Relaxed structures from a DFT study of Ni substituting for Al at the coincidence interface of RuAl(110) with Ti-terminated TiN(111)

They can include metastable forms and reference structures, such as a clean host or a free molecule. Learned potentials proposed many of the starting structures, and made any amorphous part.

A periodic cell (Al77N63NiRu78Ti84), relaxed in r2SCAN with the first 68 atoms held:
303
Lattice="-2.9827 8.4365 0 -17.8964 -4.2182 0 0.049 0.2962 22.4024" pbc="T T T"
N -12.57 -0.913 18.349
N -15.535 -0.338 18.343
N -14.607 4.693 18.337
N -14.542 -3.151 18.364
N -17.485 -2.55 18.403
N -9.612 -1.518 18.416
N -18.515 0.248 18.357
N -7.617 0.705 18.439
N -10.617 1.309 18.4
N -13.598 1.882 18.378
N -16.556 2.457 18.387
N -19.497 3.048 18.406
N -8.658 3.514 18.415
N -11.647 4.104 18.364
N -3.623 5.074 18.389
N -6.622 5.694 18.447
N -4.571 7.875 18.431
N -4.587 0.071 18.464
N -2.596 2.283 18.455
N -5.631 2.909 18.454
N -9.627 6.313 18.472
Ti -12.896 -2.577 19.523
Ti -15.791 -1.997 19.533
Ti -11.995 2.434 19.497
Ti -0.883 2.808 19.515
Ti -14.958 3.036 19.514
Ti -12.997 5.222 19.54
Ti -4.922 6.165 19.546
Ti -7.98 -0.923 19.558
Ti -10.929 -0.317 19.562
Ti -13.887 0.222 19.587
Ti -2.849 0.608 19.623
Ti -16.855 0.752 19.596
Ti -5.904 1.201 19.615
Ti -8.972 1.828 19.593
Ti -3.946 3.429 19.582
Ti -17.883 3.623 19.553
Ti -7.011 4.033 19.61
Ti -10.038 4.619 19.611
Ti -1.94 5.539 19.564
Ti -7.95 6.827 19.589
Ti -2.895 8.449 19.572
Ru -15.34 4.634 21.64
Ru -18.453 4.808 21.649
Ru -12.335 0.42 21.672
Ru -9.36 0.365 21.673
Ru -15.378 0.53 21.69
Ru -18.414 0.641 21.697
Ru -0.652 0.641 21.748
Ru -12.19 4.625 21.726
Ru -3.452 4.836 21.716
Ru -6.486 0.363 21.788
Ru -9.165 4.659 21.817
Ru -6.302 4.822 21.774
Al -10.859 -1.746 21.929
Al -13.932 -1.593 21.899
Al -17.003 -1.483 21.92
Ru -3.638 0.549 21.852
Al -13.752 2.548 21.922
Al -10.732 2.527 21.921
Al -16.845 2.63 21.941
Al -7.798 2.546 21.99
Al -4.996 2.647 22.024
Al -2.088 2.718 21.974
Al -19.919 2.755 21.967
Al -10.791 6.669 22.092
Al -4.99 6.977 22.1
Al -7.888 6.814 22.215
Al -16.956 -3.955 1.535
Ru -15.448 -1.883 1.535
Ru -12.424 -1.939 1.526
Al -16.935 0.243 1.508
Al -13.908 0.184 1.495
Al -10.906 0.153 1.513
Ru -15.398 2.305 1.543
Al -16.917 4.432 1.489
Al -13.888 4.378 1.506
Al -2.033 4.481 1.545
Ru -9.428 -1.966 1.602
Ru -18.445 -1.844 1.589
Al -7.956 0.172 1.605
Al -2.049 0.266 1.628
Ru -12.384 2.268 1.557
Ru -9.415 2.275 1.602
Ru -6.465 2.309 1.648
Ru -18.426 2.359 1.562
Ru -3.512 2.352 1.635
Al -10.884 4.363 1.602
Al -4.97 4.45 1.627
Ru -3.51 6.596 1.64
Al -5.019 0.216 1.682
Al -7.904 4.403 1.669
Ru -9.441 6.491 1.736
Ru -6.461 6.564 1.741
Al -13.923 -1.909 3.645
Ru -18.421 0.217 3.647
Ru -15.422 0.203 3.609
Ru -12.417 0.191 3.619
Ru -18.405 4.433 3.634
Ru -15.414 4.411 3.621
Al -16.921 -1.897 3.681
Al -10.938 -1.92 3.681
Ru -9.441 0.189 3.68
Ru -0.513 0.225 3.697
Al -19.895 2.33 3.724
Al -16.918 2.315 3.661
Al -13.915 2.301 3.661
Al -10.924 2.301 3.712
Al -2.014 2.325 3.746
Ru -12.429 4.403 3.67
Ru -9.441 4.407 3.742
Ru -3.49 4.44 3.715
Ru -6.479 0.199 3.756
Ru -3.5 0.218 3.763
Al -7.955 2.308 3.771
Al -4.984 2.32 3.786
Ru -6.458 4.423 3.762
Al -10.952 6.517 3.781
Al -7.957 6.531 3.84
Al -4.969 6.544 3.813
Al -16.922 0.187 5.707
Al -13.927 0.201 5.681
Al -10.921 0.215 5.747
Al -16.907 4.413 5.734
Ru -18.396 -1.93 5.823
Ru -15.41 -1.922 5.761
Ru -12.426 -1.901 5.765
Ru -9.462 -1.889 5.835
Al -7.966 0.215 5.848
Al -1.988 0.192 5.842
Ru -18.4 2.292 5.806
Ru -15.431 2.305 5.761
Ru -12.444 2.324 5.785
Al -19.878 4.407 5.776
Al -13.931 4.425 5.751
Al -10.957 4.433 5.813
Al -1.994 4.401 5.796
Al -4.995 0.206 5.894
Ru -9.457 2.325 5.861
Ru -6.475 2.314 5.91
Ru -3.489 2.297 5.889
Al -7.975 4.431 5.865
Al -4.974 4.415 5.861
Ru -9.464 6.549 5.904
Ru -6.467 6.53 5.914
Ru -3.468 6.514 5.871
Al -13.884 -1.92 7.836
Ru -15.423 0.165 7.778
Ru -12.433 0.24 7.784
Al -13.986 2.324 7.848
Al -16.859 -1.971 7.894
Al -10.941 -1.873 7.9
Ru -18.377 0.137 7.88
Ru -0.465 0.14 7.931
Al -16.917 2.282 7.894
Al -10.996 2.362 7.912
Ru -18.375 4.38 7.882
Ru -15.422 4.425 7.867
Ru -12.476 4.449 7.914
Ru -3.471 0.183 7.99
Ru -9.425 0.254 7.966
Al -19.857 2.25 7.973
Al -4.986 2.295 8.035
Al -1.952 2.252 7.983
Al -8.004 2.356 8.023
Ru -6.494 4.432 7.986
Ru -3.467 4.371 7.958
Ru -9.506 4.462 7.976
Al -4.954 6.493 8.008
Al -10.981 6.559 7.984
Al -7.987 6.556 8.018
Ru -6.534 0.233 8.062
Al -13.942 0.213 9.7
Al -16.844 0.048 9.825
Al -11.032 0.37 9.832
Al -19.748 4.313 9.943
Al -16.834 4.382 9.892
Al -14.034 4.481 9.922
Al -1.855 0.082 9.999
Al -4.929 0.199 10.039
Al -1.92 4.281 9.95
Al -5.001 4.402 9.979
Al -11.118 4.509 9.999
Al -8.091 4.496 10.005
Ru -15.207 -1.958 10.066
Ru -12.353 -1.771 10.125
Ru -15.53 2.206 10.144
Ru -12.671 2.369 10.09
Ru -18.207 -2.047 10.171
Ru -9.484 -1.746 10.188
Ni -8.026 0.346 10.182
Ru -18.382 2.195 10.201
Ru -9.637 2.406 10.164
Ru -3.426 6.391 10.219
Ru -6.464 6.509 10.225
Ru -9.527 6.645 10.218
Ru -3.39 2.236 10.266
Ru -6.547 2.387 10.272
Ti -12.957 -2.58 12.297
Ti -16.006 -1.987 12.293
Ti -7.919 -1.042 12.3
Ti -13.89 0.234 12.324
Ti -8.817 1.821 12.341
Ti -11.791 2.439 12.292
Ti -1.041 2.828 12.345
Ti -14.828 3.026 12.303
Ti -17.895 3.631 12.335
Ti -12.863 5.238 12.306
Ti -2.001 5.737 12.348
Ti -4.981 6.305 12.318
Ti -7.95 6.831 12.317
Ti -10.879 -0.45 12.356
Ti -3.06 0.616 12.382
Ti -16.915 0.896 12.369
Ti -5.948 1.21 12.393
Ti -3.952 3.435 12.364
Ti -6.871 4.02 12.397
Ti -9.843 4.622 12.408
Ti -3.06 8.468 12.401
N -12.208 0.747 13.438
N -16.26 -3.661 13.462
N -11.237 -2.084 13.469
N -14.268 -1.447 13.451
N -17.266 -0.816 13.485
N -6.286 -0.464 13.547
N -9.236 0.139 13.487
N -1.369 1.171 13.514
N -15.214 1.365 13.468
N -18.214 1.984 13.527
N -10.186 2.954 13.536
N -13.176 3.546 13.488
N -2.337 4.01 13.509
N -16.207 4.151 13.458
N -5.278 4.6 13.529
N -8.238 5.173 13.529
N -11.221 5.754 13.49
N -4.306 1.77 13.552
N -7.232 2.365 13.575
N -3.323 6.809 13.559
N -6.305 7.394 13.57
Ti -14.587 -3.132 14.643
Ti -17.563 -2.519 14.688
Ti -9.567 -1.543 14.69
Ti -12.569 -0.928 14.671
Ti -15.572 -0.318 14.669
Ti -18.567 0.304 14.702
Ti -7.614 0.675 14.732
Ti -10.566 1.282 14.686
Ti -13.538 1.865 14.652
Ti -2.645 2.298 14.722
Ti -16.531 2.495 14.678
Ti -19.525 3.116 14.708
Ti -11.565 4.101 14.714
Ti -14.566 4.705 14.668
Ti -3.64 5.134 14.717
Ti -6.617 5.711 14.722
Ti -9.584 6.3 14.717
Ti -4.632 7.932 14.748
Ti -4.641 0.084 14.771
Ti -5.607 2.894 14.759
Ti -8.57 3.496 14.755
N -12.904 -2.604 15.906
N -15.883 -2.002 15.922
N -10.918 -0.389 15.929
N -13.9 0.21 15.907
N -16.88 0.809 15.927
N -11.909 2.417 15.928
N -14.892 3.016 15.913
N -17.873 3.627 15.932
N -12.906 5.238 15.93
N -7.933 -0.99 15.973
N -2.972 0.623 15.993
N -5.949 1.225 16.005
N -8.927 1.822 15.973
N -0.977 2.824 15.955
N -3.964 3.431 15.983
N -6.944 4.043 15.997
N -9.926 4.643 15.974
N -1.97 5.639 15.958
N -4.958 6.25 15.988
N -7.937 6.849 16.001
N -2.964 8.452 15.96
Ti -14.212 -1.464 17.143
Ti -13.264 3.557 17.145
Ti -11.238 -2.057 17.168
Ti -17.205 -0.875 17.168
Ti -6.282 -0.451 17.237
Ti -9.281 0.165 17.209
Ti -12.259 0.761 17.181
Ti -1.291 1.14 17.228
Ti -15.221 1.346 17.189
Ti -18.196 1.922 17.198
Ti -7.271 2.356 17.239
Ti -10.273 2.963 17.188
Ti -2.312 3.942 17.208
Ti -16.23 4.164 17.156
Ti -5.305 4.565 17.236
Ti -19.193 4.76 17.194
Ti -11.268 5.781 17.221
Ti -3.27 6.755 17.214
Ti -6.266 7.377 17.246
Ti -4.267 1.754 17.272
Ti -8.297 5.194 17.254

A periodic cell (Al77N63NiRu78Ti84), relaxed in r2SCAN with the first 68 atoms held:
303
Lattice="-2.9827 8.4365 0 -17.8964 -4.2182 0 0.049 0.2962 22.4024" pbc="T T T"
N -12.57 -0.913 18.349
N -15.535 -0.338 18.343
N -14.607 4.693 18.337
N -14.542 -3.151 18.364
N -17.485 -2.55 18.403
N -9.612 -1.518 18.416
N -18.515 0.248 18.357
N -7.617 0.705 18.439
N -10.617 1.309 18.4
N -13.598 1.882 18.378
N -16.556 2.457 18.387
N -19.497 3.048 18.406
N -8.658 3.514 18.415
N -11.647 4.104 18.364
N -3.623 5.074 18.389
N -6.622 5.694 18.447
N -4.571 7.875 18.431
N -4.587 0.071 18.464
N -2.596 2.283 18.455
N -5.631 2.909 18.454
N -9.627 6.313 18.472
Ti -12.896 -2.577 19.523
Ti -15.791 -1.997 19.533
Ti -11.995 2.434 19.497
Ti -0.883 2.808 19.515
Ti -14.958 3.036 19.514
Ti -12.997 5.222 19.54
Ti -4.922 6.165 19.546
Ti -7.98 -0.923 19.558
Ti -10.929 -0.317 19.562
Ti -13.887 0.222 19.587
Ti -2.849 0.608 19.623
Ti -16.855 0.752 19.596
Ti -5.904 1.201 19.615
Ti -8.972 1.828 19.593
Ti -3.946 3.429 19.582
Ti -17.883 3.623 19.553
Ti -7.011 4.033 19.61
Ti -10.038 4.619 19.611
Ti -1.94 5.539 19.564
Ti -7.95 6.827 19.589
Ti -2.895 8.449 19.572
Ru -15.34 4.634 21.64
Ru -18.453 4.808 21.649
Ru -12.335 0.42 21.672
Ru -9.36 0.365 21.673
Ru -15.378 0.53 21.69
Ru -18.414 0.641 21.697
Ru -0.652 0.641 21.748
Ru -12.19 4.625 21.726
Ru -3.452 4.836 21.716
Ru -6.486 0.363 21.788
Ru -9.165 4.659 21.817
Ru -6.302 4.822 21.774
Al -10.859 -1.746 21.929
Al -13.932 -1.593 21.899
Al -17.003 -1.483 21.92
Ru -3.638 0.549 21.852
Al -13.752 2.548 21.922
Al -10.732 2.527 21.921
Al -16.845 2.63 21.941
Al -7.798 2.546 21.99
Al -4.996 2.647 22.024
Al -2.088 2.718 21.974
Al -19.919 2.755 21.967
Al -10.791 6.669 22.092
Al -4.99 6.977 22.1
Al -7.888 6.814 22.215
Al -16.955 -3.949 1.534
Ru -15.447 -1.878 1.534
Ru -12.425 -1.934 1.526
Al -16.937 0.248 1.51
Al -13.91 0.189 1.495
Al -10.908 0.155 1.508
Ru -15.399 2.31 1.545
Al -16.918 4.436 1.495
Al -13.889 4.38 1.507
Al -2.031 4.486 1.545
Ru -9.43 -1.962 1.601
Ru -18.445 -1.839 1.585
Al -7.959 0.174 1.601
Al -2.045 0.27 1.625
Ru -12.386 2.27 1.557
Ru -9.416 2.279 1.6
Ru -6.464 2.312 1.646
Ru -18.426 2.367 1.562
Ru -3.512 2.356 1.633
Al -10.887 4.366 1.6
Al -4.968 4.453 1.623
Ru -3.509 6.601 1.639
Al -5.017 0.22 1.677
Al -7.903 4.406 1.664
Ru -9.441 6.494 1.735
Ru -6.461 6.567 1.741
Al -13.924 -1.902 3.648
Ru -18.421 0.229 3.648
Ru -15.427 0.206 3.613
Ru -12.418 0.19 3.618
Ru -18.408 4.448 3.64
Ru -15.412 4.427 3.626
Al -16.923 -1.887 3.676
Al -10.937 -1.913 3.681
Ru -9.444 0.196 3.674
Ru -6.478 0.205 3.746
Ru -0.509 0.232 3.695
Al -19.893 2.339 3.724
Al -16.916 2.327 3.662
Al -13.921 2.309 3.659
Al -10.928 2.307 3.707
Al -2.009 2.333 3.74
Ru -12.431 4.405 3.668
Ru -9.443 4.415 3.734
Ru -3.488 4.447 3.711
Ru -3.494 0.225 3.754
Al -7.955 2.315 3.763
Al -4.981 2.327 3.78
Ru -6.457 4.434 3.753
Al -10.958 6.524 3.779
Al -7.959 6.539 3.839
Al -4.964 6.552 3.811
Al -16.923 0.196 5.702
Al -13.93 0.215 5.668
Al -10.936 0.218 5.728
Al -16.91 4.418 5.731
Al -13.933 4.435 5.748
Ru -18.386 -1.919 5.815
Ru -15.378 -1.91 5.8
Ru -12.453 -1.895 5.802
Ru -9.472 -1.884 5.832
Al -7.97 0.223 5.828
Al -1.981 0.204 5.836
Ru -18.402 2.306 5.81
Ru -15.432 2.317 5.774
Ru -12.444 2.329 5.786
Ru -9.46 2.341 5.846
Al -19.873 4.423 5.776
Al -10.965 4.443 5.808
Al -1.993 4.41 5.794
Al -4.982 0.215 5.869
Ru -6.475 2.329 5.894
Ru -3.481 2.308 5.879
Al -7.973 4.44 5.855
Al -4.969 4.426 5.854
Ru -6.464 6.54 5.908
Ru -3.465 6.525 5.869
Ru -9.472 6.553 5.897
Ru -15.421 0.163 7.754
Ru -12.46 0.23 7.76
Ru -15.439 4.465 7.85
Al -16.859 -1.958 7.89
Ni -13.882 -1.889 7.873
Al -10.954 -1.862 7.911
Ru -0.453 0.15 7.926
Ru -18.371 0.154 7.874
Ru -9.485 0.277 7.905
Al -16.921 2.306 7.895
Al -13.987 2.334 7.851
Al -11.003 2.387 7.915
Ru -18.355 4.423 7.875
Ru -12.485 4.464 7.911
Ru -6.486 0.247 7.985
Ru -3.455 0.19 7.98
Al -19.854 2.264 7.972
Al -4.97 2.312 8.023
Al -1.947 2.264 7.976
Al -8.002 2.369 8.007
Ru -6.491 4.44 7.97
Ru -3.46 4.386 7.953
Ru -9.508 4.477 7.957
Al -4.951 6.501 8.006
Al -10.987 6.591 7.999
Al -7.982 6.562 8.02
Al -13.956 0.206 9.681
Al -16.842 0.07 9.809
Al -11.06 0.372 9.812
Al -19.747 4.324 9.935
Al -1.919 4.289 9.945
Al -16.837 4.412 9.884
Al -14.045 4.495 9.916
Al -1.851 0.093 9.993
Al -4.927 0.201 10.015
Al -8.005 0.352 9.98
Al -4.997 4.415 9.973
Al -11.113 4.515 9.99
Al -8.09 4.495 9.992
Ru -15.242 -1.945 10.053
Ru -12.384 -1.764 10.104
Ru -15.532 2.223 10.137
Ru -12.678 2.377 10.093
Ru -18.204 -2.03 10.169
Ru -9.509 -1.755 10.24
Ru -18.383 2.206 10.199
Ru -9.655 2.414 10.187
Ru -3.423 6.403 10.217
Ru -6.462 6.515 10.224
Ru -9.51 6.623 10.242
Ru -3.388 2.239 10.266
Ru -6.504 2.408 10.272
Ti -12.943 -2.585 12.292
Ti -15.996 -1.992 12.301
Ti -13.885 0.228 12.313
Ti -11.799 2.436 12.301
Ti -1.042 2.823 12.342
Ti -14.823 3.019 12.299
Ti -17.891 3.624 12.329
Ti -12.865 5.227 12.317
Ti -2 5.733 12.348
Ti -4.983 6.303 12.319
Ti -7.95 6.832 12.327
Ti -7.923 -1.064 12.352
Ti -10.871 -0.454 12.353
Ti -3.063 0.614 12.38
Ti -16.914 0.889 12.36
Ti -5.956 1.197 12.391
Ti -8.838 1.834 12.374
Ti -3.952 3.431 12.361
Ti -6.878 4.02 12.4
Ti -9.842 4.621 12.414
Ti -3.057 8.465 12.398
N -14.263 -1.452 13.445
N -12.21 0.741 13.437
N -11.236 -2.085 13.471
N -17.267 -0.82 13.481
N -9.241 0.136 13.496
N -1.368 1.168 13.511
N -15.213 1.36 13.463
N -18.213 1.979 13.523
N -10.189 2.952 13.548
N -13.178 3.54 13.495
N -2.339 4.007 13.508
N -16.205 4.144 13.456
N -5.28 4.597 13.527
N -19.241 4.768 13.458
N -8.239 5.173 13.536
N -11.22 5.746 13.512
N -6.284 -0.469 13.564
N -4.31 1.769 13.55
N -7.229 2.363 13.576
N -3.322 6.807 13.557
N -6.302 7.392 13.571
Ti -14.585 -3.138 14.64
Ti -17.56 -2.521 14.688
Ti -9.574 -1.545 14.698
Ti -12.573 -0.932 14.669
Ti -15.571 -0.321 14.665
Ti -18.566 0.3 14.699
Ti -7.613 0.677 14.742
Ti -10.568 1.275 14.689
Ti -13.54 1.86 14.652
Ti -2.643 2.296 14.721
Ti -16.532 2.49 14.673
Ti -19.523 3.115 14.706
Ti -11.565 4.093 14.722
Ti -14.567 4.698 14.669
Ti -3.64 5.133 14.716
Ti -6.615 5.71 14.725
Ti -9.576 6.296 14.731
Ti -4.631 7.93 14.747
Ti -4.641 0.084 14.769
Ti -5.606 2.893 14.759
Ti -8.571 3.498 14.765
N -12.905 -2.606 15.905
N -15.882 -2.005 15.92
N -10.921 -0.391 15.932
N -13.901 0.206 15.907
N -16.879 0.806 15.925
N -11.912 2.413 15.932
N -14.893 3.013 15.913
N -17.872 3.624 15.93
N -12.909 5.235 15.934
N -7.934 -0.99 15.979
N -2.971 0.623 15.992
N -5.948 1.224 16.006
N -8.928 1.82 15.977
N -0.976 2.822 15.954
N -3.963 3.43 15.982
N -6.943 4.042 15.999
N -9.926 4.641 15.98
N -1.97 5.636 15.956
N -4.956 6.249 15.987
N -7.935 6.849 16.005
N -2.963 8.451 15.959
Ti -14.213 -1.466 17.142
Ti -13.266 3.557 17.148
Ti -11.24 -2.058 17.17
Ti -17.205 -0.875 17.167
Ti -6.282 -0.45 17.24
Ti -9.281 0.164 17.213
Ti -12.26 0.759 17.181
Ti -1.29 1.14 17.227
Ti -15.221 1.345 17.188
Ti -18.196 1.921 17.197
Ti -7.271 2.356 17.241
Ti -10.272 2.962 17.189
Ti -2.312 3.941 17.207
Ti -16.231 4.162 17.154
Ti -5.304 4.565 17.237
Ti -19.193 4.759 17.193
Ti -11.268 5.781 17.224
Ti -3.269 6.755 17.213
Ti -6.265 7.377 17.246
Ti -4.267 1.754 17.271
Ti -8.296 5.193 17.258

A periodic cell (Al77N63NiRu78Ti84), relaxed in r2SCAN with the first 68 atoms held:
303
Lattice="-2.9827 8.4365 0 -17.8964 -4.2182 0 0.049 0.2962 22.4024" pbc="T T T"
N -12.57 -0.913 18.349
N -15.535 -0.338 18.343
N -14.607 4.693 18.337
N -14.542 -3.151 18.364
N -17.485 -2.55 18.403
N -9.612 -1.518 18.416
N -18.515 0.248 18.357
N -7.617 0.705 18.439
N -10.617 1.309 18.4
N -13.598 1.882 18.378
N -16.556 2.457 18.387
N -19.497 3.048 18.406
N -8.658 3.514 18.415
N -11.647 4.104 18.364
N -3.623 5.074 18.389
N -6.622 5.694 18.447
N -4.571 7.875 18.431
N -4.587 0.071 18.464
N -2.596 2.283 18.455
N -5.631 2.909 18.454
N -9.627 6.313 18.472
Ti -12.896 -2.577 19.523
Ti -15.791 -1.997 19.533
Ti -11.995 2.434 19.497
Ti -0.883 2.808 19.515
Ti -14.958 3.036 19.514
Ti -12.997 5.222 19.54
Ti -4.922 6.165 19.546
Ti -7.98 -0.923 19.558
Ti -10.929 -0.317 19.562
Ti -13.887 0.222 19.587
Ti -2.849 0.608 19.623
Ti -16.855 0.752 19.596
Ti -5.904 1.201 19.615
Ti -8.972 1.828 19.593
Ti -3.946 3.429 19.582
Ti -17.883 3.623 19.553
Ti -7.011 4.033 19.61
Ti -10.038 4.619 19.611
Ti -1.94 5.539 19.564
Ti -7.95 6.827 19.589
Ti -2.895 8.449 19.572
Ru -15.34 4.634 21.64
Ru -18.453 4.808 21.649
Ru -12.335 0.42 21.672
Ru -9.36 0.365 21.673
Ru -15.378 0.53 21.69
Ru -18.414 0.641 21.697
Ru -0.652 0.641 21.748
Ru -12.19 4.625 21.726
Ru -3.452 4.836 21.716
Ru -6.486 0.363 21.788
Ru -9.165 4.659 21.817
Ru -6.302 4.822 21.774
Al -10.859 -1.746 21.929
Al -13.932 -1.593 21.899
Al -17.003 -1.483 21.92
Ru -3.638 0.549 21.852
Al -13.752 2.548 21.922
Al -10.732 2.527 21.921
Al -16.845 2.63 21.941
Al -7.798 2.546 21.99
Al -4.996 2.647 22.024
Al -2.088 2.718 21.974
Al -19.919 2.755 21.967
Al -10.791 6.669 22.092
Al -4.99 6.977 22.1
Al -7.888 6.814 22.215
Al -16.955 -3.948 1.537
Ru -15.447 -1.875 1.535
Ru -12.424 -1.932 1.528
Al -16.936 0.25 1.511
Al -13.909 0.191 1.495
Al -10.907 0.159 1.511
Ru -15.397 2.312 1.541
Al -16.918 4.438 1.49
Al -13.888 4.384 1.505
Al -2.031 4.488 1.547
Ru -9.427 -1.958 1.603
Ru -18.442 -1.836 1.589
Al -7.954 0.178 1.604
Al -2.043 0.271 1.629
Ru -12.383 2.275 1.556
Ru -9.412 2.282 1.601
Ru -6.46 2.315 1.647
Ru -18.426 2.367 1.56
Ru -3.508 2.359 1.635
Al -10.882 4.369 1.6
Al -4.964 4.457 1.627
Ru -3.507 6.603 1.64
Al -5.011 0.223 1.682
Al -7.897 4.409 1.668
Ru -9.438 6.498 1.736
Ru -6.458 6.569 1.741
Al -13.924 -1.898 3.648
Ru -15.424 0.213 3.612
Ru -12.418 0.201 3.617
Ru -18.402 4.441 3.638
Ru -15.412 4.424 3.621
Al -16.919 -1.886 3.685
Al -10.934 -1.908 3.684
Ru -18.419 0.23 3.651
Ru -9.439 0.201 3.676
Ru -0.508 0.237 3.703
Al -19.894 2.343 3.725
Al -16.914 2.327 3.659
Al -13.916 2.312 3.659
Al -10.922 2.312 3.707
Al -2.006 2.337 3.749
Ru -12.427 4.411 3.666
Ru -9.436 4.42 3.737
Ru -3.484 4.451 3.718
Ru -6.472 0.21 3.751
Ru -3.489 0.234 3.763
Al -7.947 2.32 3.765
Al -4.974 2.332 3.785
Ru -6.447 4.438 3.762
Al -10.952 6.53 3.781
Al -7.95 6.545 3.841
Al -4.963 6.558 3.813
Al -16.93 0.206 5.721
Al -13.929 0.217 5.682
Al -10.928 0.232 5.735
Al -16.905 4.431 5.736
Ru -18.389 -1.904 5.834
Ru -15.409 -1.903 5.768
Ru -12.423 -1.885 5.767
Ru -9.456 -1.874 5.839
Al -7.961 0.235 5.833
Al -1.975 0.211 5.846
Ru -18.394 2.308 5.802
Ru -15.429 2.322 5.761
Ru -12.441 2.342 5.779
Ru -9.451 2.351 5.848
Al -19.877 4.425 5.78
Al -13.929 4.442 5.75
Al -1.99 4.422 5.809
Al -10.956 4.45 5.808
Al -4.97 0.225 5.876
Ru -6.462 2.34 5.901
Ru -3.477 2.325 5.895
Al -7.96 4.45 5.861
Al -4.949 4.434 5.879
Ru -6.456 6.547 5.915
Ru -3.465 6.527 5.875
Ru -9.461 6.562 5.9
Al -13.881 -1.893 7.837
Ru -15.435 0.192 7.782
Ru -12.444 0.266 7.782
Al -13.982 2.351 7.849
Al -16.862 -1.938 7.894
Al -10.942 -1.852 7.912
Ru -18.424 0.164 7.928
Ru -0.451 0.163 7.947
Ru -9.469 0.283 7.912
Al -16.92 2.302 7.884
Al -10.997 2.392 7.914
Ru -18.367 4.411 7.887
Ru -15.418 4.445 7.867
Ru -12.466 4.479 7.913
Ru -3.448 0.197 7.995
Ru -6.469 0.26 7.991
Al -19.848 2.294 7.953
Al -4.948 2.33 8.033
Al -1.939 2.269 7.991
Al -7.991 2.378 8.008
Ru -6.469 4.447 7.98
Ru -3.396 4.395 8.031
Ru -9.493 4.486 7.959
Al -4.936 6.504 8.006
Al -10.971 6.603 8.004
Al -7.971 6.569 8.022
Al -13.949 0.24 9.7
Al -16.865 0.068 9.827
Al -11.039 0.387 9.823
Al -16.83 4.416 9.893
Al -14.034 4.508 9.924
Al -1.845 0.089 10.007
Al -4.91 0.215 10.024
Al -7.989 0.363 9.987
Al -19.734 4.334 9.953
Al -4.979 4.415 9.995
Al -11.102 4.526 9.993
Al -8.079 4.505 9.992
Ru -15.212 -1.927 10.062
Ru -12.364 -1.744 10.127
Ru -18.383 2.204 10.15
Ru -15.541 2.23 10.141
Ru -12.672 2.393 10.097
Ru -18.215 -2.022 10.155
Ru -9.488 -1.746 10.242
Ru -9.641 2.43 10.188
Ni -1.874 4.312 10.164
Ru -3.391 6.385 10.195
Ru -6.451 6.518 10.223
Ru -9.494 6.634 10.242
Ru -3.33 2.258 10.259
Ru -6.492 2.416 10.273
Ti -12.953 -2.584 12.3
Ti -16.014 -1.991 12.287
Ti -13.889 0.227 12.323
Ti -11.8 2.436 12.303
Ti -1.063 2.835 12.312
Ti -14.828 3.023 12.301
Ti -17.898 3.622 12.319
Ti -12.867 5.226 12.321
Ti -1.998 5.7 12.296
Ti -4.974 6.303 12.305
Ti -7.949 6.832 12.327
Ti -7.926 -1.066 12.352
Ti -10.876 -0.459 12.356
Ti -3.07 0.616 12.375
Ti -16.918 0.887 12.361
Ti -5.961 1.192 12.391
Ti -8.841 1.83 12.376
Ti -3.951 3.428 12.362
Ti -6.876 4.018 12.399
Ti -9.842 4.621 12.418
Ti -3.066 8.466 12.394
N -14.273 -1.454 13.448
N -12.212 0.741 13.441
N -11.239 -2.087 13.475
N -17.271 -0.821 13.475
N -9.243 0.134 13.499
N -1.376 1.171 13.501
N -15.217 1.359 13.463
N -4.314 1.767 13.546
N -18.223 1.978 13.509
N -10.19 2.95 13.549
N -13.181 3.54 13.497
N -2.341 4.002 13.513
N -16.213 4.144 13.455
N -5.278 4.596 13.524
N -19.246 4.768 13.452
N -8.238 5.171 13.535
N -11.22 5.745 13.514
N -3.319 6.799 13.539
N -6.285 -0.472 13.565
N -7.23 2.362 13.576
N -6.3 7.39 13.568
Ti -14.593 -3.138 14.638
Ti -17.568 -2.522 14.68
Ti -9.575 -1.547 14.7
Ti -12.575 -0.933 14.673
Ti -15.575 -0.323 14.667
Ti -18.569 0.299 14.69
Ti -7.615 0.675 14.743
Ti -10.571 1.274 14.69
Ti -13.543 1.861 14.654
Ti -2.641 2.29 14.723
Ti -16.536 2.489 14.67
Ti -19.528 3.106 14.69
Ti -11.566 4.092 14.723
Ti -14.569 4.698 14.672
Ti -3.643 5.137 14.713
Ti -6.612 5.707 14.721
Ti -9.575 6.295 14.732
Ti -4.634 7.93 14.743
Ti -4.644 0.083 14.77
Ti -5.606 2.89 14.76
Ti -8.572 3.497 14.765
N -12.909 -2.607 15.906
N -15.886 -2.006 15.918
N -10.922 -0.392 15.934
N -13.905 0.205 15.907
N -16.882 0.806 15.924
N -11.913 2.413 15.933
N -14.898 3.012 15.913
N -17.878 3.623 15.926
N -12.911 5.234 15.935
N -7.934 -0.991 15.979
N -2.97 0.622 15.991
N -5.949 1.224 16.006
N -8.928 1.819 15.978
N -0.977 2.821 15.951
N -3.962 3.43 15.98
N -6.942 4.042 15.998
N -9.926 4.641 15.98
N -1.97 5.636 15.951
N -4.956 6.248 15.984
N -7.934 6.847 16.004
N -2.965 8.449 15.953
Ti -14.214 -1.466 17.144
Ti -13.267 3.557 17.148
Ti -11.241 -2.058 17.171
Ti -17.207 -0.876 17.165
Ti -6.281 -0.45 17.24
Ti -9.282 0.164 17.214
Ti -12.262 0.758 17.182
Ti -1.291 1.139 17.227
Ti -15.223 1.345 17.188
Ti -18.198 1.921 17.194
Ti -7.27 2.356 17.239
Ti -10.273 2.962 17.19
Ti -2.313 3.942 17.205
Ti -16.232 4.162 17.154
Ti -5.303 4.565 17.236
Ti -19.195 4.758 17.19
Ti -11.268 5.78 17.223
Ti -3.269 6.755 17.211
Ti -6.264 7.376 17.242
Ti -4.267 1.753 17.271
Ti -8.296 5.193 17.259
